First-principles data

Formula & Symmetry & Theory & ion-clamped dielectric constant (r²SCAN) \\
\hline
Li2ZnCl4 & Fd-3m & r2SCAN meta-GGA & 3.00 \\
Li5VSi2O9 & P1 & r2SCAN meta-GGA & 2.75 \\
delta-AlO(OH) & Pmn2_1 & r2SCAN meta-GGA & 3.00 \\
LiHgAs2O6 & R-3 & r2SCAN meta-GGA & 3.70 \\
TlGeSbO6 & P312 & r2SCAN meta-GGA & 4.84 \\
MgGa2Te4 & I-4 & r2SCAN meta-GGA & 7.73 \\
Cs2Nb3TcO12 & R3m & r2SCAN meta-GGA & 5.00 \\
RbPH2 & P2_1/m & r2SCAN meta-GGA & 2.90 \\
NaInSnTe4 & I-4 & r2SCAN meta-GGA & 7.22 \\
Ba2ThSnO6 & R-3 & r2SCAN meta-GGA & 4.07 \\
LaTiNbO6 & Pna2_1 & r2SCAN meta-GGA & 5.40 \\
Na5Br4Cl & R-3m & r2SCAN meta-GGA & 2.66 \\
LiSnP & R3m & r2SCAN meta-GGA & 9.33 \\
MoAs2Te2 & P3m1 & r2SCAN meta-GGA & 12.23 \\
PbTeO3 & R3c & r2SCAN meta-GGA & 5.14 \\
Lu2CBr2 & R-3m & r2SCAN meta-GGA & 6.82 \\